Simulation summary

r2SCAN predicts that a freestanding 0.62 nm (010) film of titanium disilicide in Fddd (with a the shortest axis and c the longest, 9 atomic layers, both faces Si-terminated and cut 0.72 Å above the next Ti layer, with 4.9 Cl atoms/nm² adsorbed in an ordered layer on the top face, 300 K, current along [100]) (remark: not checked against measurements) has a ballistic conductance per width of 2.33 G₀/nm, a ballistic conductance per cross-sectional area of 0.292 ×10¹⁵ S/m², a ratio to the bulk's ballistic conductance per area of 0.436, a ratio to the bulk's conductivity (at the same constant relaxation time) of 0.229 and a ratio to the clean film's ballistic conductance (along the same crystal direction) of 0.579.